Ba2YO3F in P4/nmm, no. 129, (100) surface plane, d_slab = 4.3 Å | TM (remark: doubtful: it includes the strain energy of another functional's geometry) | surface energy γ 0.70 J/m^2
YSc4Ir5 in P4/mmm, no. 123 | PBEsol | softest optical mode frequency at q = 0 (negative if unstable) 47.05 cm^-1
Mn3Cu4Ge2, slab cut parallel to the (10-10) plane, thickness: approx. 12 Å, indexing: ordered cell, substitution: Pd for outermost Cu | PBEsol | electronic density of states near the Fermi level (within about 0.2 eV) 0.522 states/eV per atom | near-E_F spin polarization -8.84 % | highest spin moment of any atom 3.406 μB
SnP2O6F2 in P-3, no. 147, isolated sheet, 1-layer slab | HSE06+D3 | cleavage energy E_cl 0.16 J/m^2
NiBiTe in P3m1, no. 156, indium incorporated on the bismuth sublattice (In_Bi), site fraction 1/9 | BLYP (remark: doubtful: it includes the strain energy of another functional's geometry) | energy of substitution -0.09 eV
InGa2AlO6 in R-3, no. 148 | PBEsol | directional harmonic mean hole mass ⟨1/m_h*⟩⁻¹ 1.883 m_0 | isotropic shear modulus μ (Hill approximation) 92.21 GPa | E_Hill 235.7 GPa | C11 376.4 GPa | C12 149.8 GPa
BaSr2In3 in P4/mmm, no. 123, (101) surface plane, d_slab = 7.7 Å | HSE12s (remark: doubtful: it includes the strain energy of another functional's geometry) | surface energy γ 0.61 J/m^2
LuVO4 in C2/c, Te substituting for V, 1 in 4 | RS-DDH (remark: doubtful) | calculated width of the largest electronic gap close to E_F 1.966 eV [experimental value: undoped LuVO4 (I41/amd): band gap = 3.8 eV (single crystal)]
Np2Rh2In in P4/mbm, (100) surface, 3.7 Å film | PBEsol | magnetic moment 1.56 μB per atom
Ti2WRh, slab cut parallel to the (110) plane, thickness ≈ 9 Å, Zr substituted for the outermost Ti | r²SCAN | vacuum work function 4.20 eV
YAg7Al5 in C2, no. 5, neutral antisite silver on the aluminum sublattice (Ag_Al) (site 2 of 3), 26-site supercell, all Δμ = 0 relative to the elemental phases | r²SCAN+SOC (remark: doubtful: it includes the strain energy of another functional's geometry) | defect formation enthalpy ΔH_f 0.36 eV
KMgSbBr6 in P312, no. 149 | PET-OMat-S (machine-learned potential) | atomic volume 36.5 Å3/atom
Pd12Ag3Cu in P4/mmm, no. 123, neutral antisite palladium on the silver sublattice (Pd_Ag) (site 1 of 2), simulation box of 32 atoms | BEEF-vdW | electronic density of states near the Fermi level (within about 0.4 eV) 1.140 states/eV per atom
La2AgSi3 in Fmmm, no. 69, neutral lanthanum vacancy (V_La) (next to 2 Ag and 10 Si), simulation box of 24 atoms | LDA | electronic density of states near the Fermi level (within about 0.4 eV) 0.444 states/eV per atom
Hf2FeIn in P4/mmm, no. 123 | PBEsol | length of lattice vector a 3.026 Å | length of lattice vector c 7.881 Å
ScZr7 in Immm, no. 71, neutral oxygen interstitial defect (O_i), supercell of 24 atoms, under zirconium-rich conditions | SOGGA (remark: doubtful: it includes the strain energy of another functional's geometry) | defect formation enthalpy ΔH_f -5.84 eV
Ag9Zn2Al in P4/mmm, no. 123, neutral antisite zinc on the silver sublattice (Zn_Ag) (site 2 of 4), simulation box of 24 atoms | r²SCAN | electronic density of states near the Fermi level (within about 0.4 eV) 0.298 states/eV per atom
lead hafnate in R-3, no. 148, (11-20) surface plane, d_slab = 8.5 Å | vdW-DF2 | conduction band minimum below the vacuum level 3.27 eV
Zr4TiCrN6 in P3m1, O substituting for N (site 3 of 6), 1 in 24 | r²SCAN | electronic density of states near the Fermi level (within about 0.4 eV) 0.300 states/eV per atom | near-E_F spin polarization -11.19 % | total spin magnetic moment of the cell 8.47 μB | highest spin moment of any atom 2.374 μB
Hf6NO in R-3, no. 148, (10-10) surface plane, d_slab = 8.0 Å | HISS | calculated bandgap energy 0.00 eV
Pb2STe in Pmc21, no. 26, bismuth incorporated on the lead sublattice (Bi_Pb) (6-fold site), site fraction 1/16 | mBJ | calculated width of the largest electronic gap close to E_F 0.315 eV | calculated gap between the highest occupied and lowest unoccupied levels 0.000 eV
Ca2PbI6 in P-31m, no. 162, isolated sheet, 1-layer slab | HSE06+D3 | IP 7.08 eV
CoCu3Sn6 in P21/c, (001) surface, 13.7 Å film | PBEsol | vacuum work function 4.32 eV
Rb2CaBr4 in C2/m, no. 12, sulfur incorporated on the bromine sublattice (S_Br) (next to 2 Ca), site fraction 1/20 | r²SCAN | total spin magnetic moment of the cell 1 μB
Sn3GeSi2 in Cm, no. 8, lead incorporated on the tin sublattice (Pb_Sn) (site 2 of 6), site fraction 1/18 | HSE06 | energy of substitution 0.55 eV
Zn3MoN4 in Pmn21, no. 31, arsenic incorporated on the nitrogen sublattice (As_N) (site 2 of 3), site fraction 1/16 | HISS | calculated width of the largest electronic gap close to E_F 2.575 eV | calculated gap between the highest occupied and lowest unoccupied levels 2.575 eV
scandium aluminate, slab cut parallel to the (010) plane, thickness: approx. 8 Å, indexing: ordered cell, substitution: Ga for outermost Sc | SOGGA | calculated bandgap energy 2.84 eV
Sr6AgIn in C2/m, no. 12, neutral silver vacancy (V_Ag), 32-site supercell, all Δμ = 0 relative to the elemental phases | HSE06 (remark: doubtful: it includes the strain energy of another functional's geometry) | defect formation enthalpy ΔH_f 0.60 eV
lapieite (CuNiSbS3), (010) surface plane, d_slab = 11.1 Å | r²SCAN+SOC | conduction band minimum below the vacuum level 5.04 eV
InAl4As2Sb3 in Cm, no. 8, (010) surface plane, d_slab = 6.4 Å | LDA (remark: doubtful: it includes the strain energy of another functional's geometry) | surface energy γ 0.73 J/m^2
Rb2Cd2OSe2 in C2/m, no. 12, (010) surface plane, d_slab = 10.6 Å | HSE06 | mean NN distance 2.458 Å | separation of the film's two opposite outermost atomic planes 9.149 Å | closest atom–atom distance 2.033 Å
BaPdInSn2 in I4mm, no. 107 | PBEsol | bulk elastic modulus 62 GPa